Crystal, Symmetry, System, Functional, Thermoelectric power (TEP) at room temperature with doping of 1e+18 per cubic centimetre [μV/K], Thermoelectric power (TEP) at room temperature with doping of 1e+19 per cubic centimetre [μV/K], Thermoelectric power (TEP) at room temperature with doping of 1e+20 per cubic centimetre [μV/K]
BaZnS₂, Pnma, n-type conduction, r2SCAN + spin-orbit coupling, -401, -211, -69